First-principles data

Crystal & Space group & System & Functional & Remark & Result & measured \\
\hline
Na$_{2}$Cd$_{2}$AsP & P$\bar{4}$m2 & - & PET-OMAD-S (machine-learned potential) & - & E$_{form}$ -0.30 eV/atom & - \\
La$_{6}$IrO$_{12}$ & R$\bar{3}$ & - & r²SCAN & - & magnetic moment 0.16 μB/atom & - \\
C$_{4}$H$_{4}$TlI$_{3}$N$_{2}$ & P$\bar{1}$ & - & mBJ & - & calculated E$_{gap}$ 2.41 eV & - \\
TaVSSe$_{3}$ & P3m1 & lattice fixed to that of TaSnSSe$_{3}$ & PBEsol+DMFT & - & maximum PM-phase persistent d-shell moment 1.321 Bohr magnetons; largest instantaneous d-shell magnetic moment 2.136 Bohr magnetons; mass enhancement factor 2.035 & - \\
reidite (ZrSiO4) & I41/a & +0.75% biaxial strain in the (110) plane & HSE06+BSE & - & E$_{b}$^exc of the direct-exciton ground state 0.791 eV; lowest optically allowed excitonic transition energy 5.305 eV; refractive index at 589 nm including excitonic effects 2.116 & unstrained ZrSiO4 (zircon, I41/amd): refractive index 1.92 (visible light) \\
stannic oxide & Fd$\bar{3}$m & [110] axis strained uniaxially by -3.6% & SevenNet-0 (machine-learned potential) & - & energy relative to the unstrained structure 7.751 meV atom⁻¹; applied uniaxial stress (σ > 0 for tension) -4.533 GPa & - \\
Co$_{5}$Pt$_{4}$Ni & Pmmm & - & LDA & without LO-TO splitting & highest-frequency Γ mode without LO–TO splitting 275 1/cm & - \\
FePt$_{5}$ & C2/m & (100) plane strained biaxially by +2%, remaining dimensions unchanged & PBEsol+DMFT & - & maximum PM-phase persistent d-shell moment 2.906 Bohr magnetons; largest instantaneous d-shell magnetic moment 3.039 Bohr magnetons & - \\